{"formula": "vanadium molybdenum sulfide VMoS4", "sg": "Amm2", "xc": "r²SCAN+rVV10", "average DOS within approximately ±0.2 eV of the Fermi level [states/eV per atom]": 0.457}
{"formula": "TaCsOBrCl3", "sg": "P1", "xc": "PET-OMAD-S (machine-learned potential)", "frequency of the lowest Γ-point optical mode (negative values denote imaginary frequencies) [cm^-1]": 46.34}
{"formula": "Mg3SSe2", "sg": "P3m1", "xc": "MACE-MPA-0 (machine-learned potential)", "remark": "without LO-TO splitting", "highest phonon wavenumber at q = 0 (without LO–TO splitting) [cm^-1]": 361}
{"formula": "barium iridium zinc oxide Ba2IrZnO6", "sg": "Fm-3m", "case": "+1% biaxial strain in the (001) plane", "xc": "DFT (r2SCAN)", "remark": "not the ground state", "calculated density [g/cm³]": 7.796, "mean nearest-neighbor separation [Å]": 2.139, "min. O–1NN distance [Å]": 1.939, "longest O bond length in the first coordination shell [Å]": 2.143, "perpendicular strain ε⊥ along the (001) normal [%]": -1.106}
{"formula": "ordered Sc2P0.5As0.5Bi", "sg": "P2/m", "xc": "rVV10", "mean atomic volume [Å3/atom]": 23.7}
{"formula": "Au2CdSiTe4", "sg": "I-4", "xc": "PET-OMat-S (machine-learned potential)", "remark": "without LO-TO splitting", "highest phonon wavenumber at q = 0 (without LO–TO splitting) [cm^-1]": 298}
{"formula": "lanthanum gold zinc antimonide LaAuZnSb2", "sg": "P3m1", "xc": "rVV10", "formation energy per atom [eV/atom]": -0.56}
{"formula": "ordered ZnSn0.5Si0.5O3", "sg": "R3", "xc": "DFT (r2SCAN)", "formation energy per atom [eV/atom]": -1.99}
{"formula": "In4NAs3", "sg": "P3m1", "case": "at 1.5 GPa", "xc": "DFT (PBEsol)", "mean atomic volume [Å3/atom]": 24.2}
{"formula": "CdSrH2O2F2", "sg": "Pm", "xc": "PBEsol+D3(BJ)", "remark": "doubtful", "mh* (harmonic average over directions) [m_e]": 2.675}
{"formula": "Hf2NiAg intermetallic", "sg": "Fm-3m", "xc": "DFT (PBEsol)", "frequency of the lowest Γ-point optical mode (negative values denote imaginary frequencies) [cm^-1]": 63.31}
{"formula": "Ca3MgAg2 intermetallic", "sg": "P4/mmm", "xc": "DFT (PBEsol)", "formation energy per atom [eV/atom]": -0.22}
{"formula": "Co2NiAl intermetallic", "sg": "P4/mmm", "xc": "hybrid DFT (HSE06)", "mean atomic volume [Å3/atom]": 11.7}
{"formula": "HfAsP", "sg": "P4/nmm", "xc": "hybrid DFT (HSE06)", "calculated electronic band gap [eV]": 0.00}
{"formula": "FeSi2 (iron disilicide)", "sg": "P4/mmm", "case": "-2.4% biaxial strain in the (001) plane", "xc": "HISS", "remark": "without LO-TO splitting", "highest phonon wavenumber at q = 0 (without LO–TO splitting) [cm^-1]": 603}
{"formula": "YCu4Ga2", "sg": "I4/mmm", "case": "on the lattice of YCu4Al2", "xc": "HSE03", "average DOS within approximately ±0.2 eV of the Fermi level [states/eV per atom]": 0.263}
{"formula": "sodium silver chloride Na2AgCl3", "sg": "Immm", "case": "+2% biaxial strain in the (001) plane, other dimensions held", "xc": "r²SCAN+rVV10", "ΔE vs. the undeformed cell [meV/atom]": 4.113, "mean in-plane stress σ∥ (positive = tensile) [GPa]": 1.473}
{"formula": "ordered SrSe0.75Te0.25", "sg": "I4/mmm", "xc": "DFT (r2SCAN)", "calculated direct gap Eg,dir [eV]": 2.498}
{"formula": "GeSb4Se7", "sg": "P-3m1", "xc": "optPBE-vdW", "frequency of the lowest Γ-point optical mode (negative values denote imaginary frequencies) [cm^-1]": 15.38}
{"formula": "TaRuCoZn intermetallic", "sg": "F-43m", "xc": "DFT (LDA)", "mean atomic volume [Å3/atom]": 13.1}
{"formula": "ordered ZnS0.6Te0.4", "sg": "I-4m2", "xc": "DFT (PBEsol)", "bulk elastic modulus [GPa]": 65}
{"formula": "yttrium nickel germanide YNi4Ge", "sg": "Cmmm", "xc": "r²SCAN-L", "average DOS within approximately ±0.4 eV of the Fermi level [states/eV per atom]": 0.680}
{"formula": "Cs2LiAlCl6", "sg": "Fm-3m", "xc": "GW (G0W0@HSE06)", "calculated direct gap Eg,dir [eV]": 7.052}
{"formula": "RuO2 (ruthenium(IV) oxide)", "sg": "P4_2/mnm", "xc": "hybrid DFT (HSE06)", "remark": "without LO-TO splitting", "highest phonon wavenumber at q = 0 (without LO–TO splitting) [cm^-1]": 714, "experiment": "highest zone-centre phonon = 716 cm⁻¹ (rutile, single crystal, B2g, highest of Raman-active modes only, Raman scattering)"}